DFT results

DFT (LDA) run on Ag1 In1 S4 Zn2 (I-42m) finished: theoretical maximum gap around the Fermi energy = 0.836 eV, theoretical HOMO-LUMO energy gap ΔE_HL = 0.836 eV; vs experiment: Ag0.5In0.5ZnS2 (alloy): optical gap = 1.95 eV (solid solution of ZnS and AgInS2)